Simulation summary

| formula | system | method | remark | min. N-Al bond distance [angstrom] | longest N-Al bond distance [angstrom] | r(N_surf–Si_ads) [angstrom] |
|---|---|---|---|---|---|---|
| clean AlN(10-10) | surface N atom (bonded to 3 Al, and to Si of the adsorbate; level with the adsorbate-free surface's top heavy atom; one of 2 alike) beside reacted Si2H6 (split into H4Si2 (on N) and 2 × H (on Al)), adsorption density 1.08 nm⁻² | r²SCAN+rVV10 | other products may be lower | 1.90 | 1.98 | 1.73 |